Within r2SCAN+rVV10, GaN(0001) with 3 F per 4 outermost Ga atoms, after adsorbing 7.6 HF per nm² (1.05 nm^2 surface supercell) (remark: a rebuilt layer, which a real surface needn't reach; from a provisional projection; the polar slab has an unscreened field) is found to have a mean N–Ga back-bond ICOHP on the unmodified surface (bonds that stay intact, surface N later lifted and bonded to 3 added H) of -5.46 eV and a mean post-modification ICOHP of the unbroken back bonds to gallium for a lifted surface nitrogen atom bonded to 3 of the added hydrogen atoms of -5.46 eV.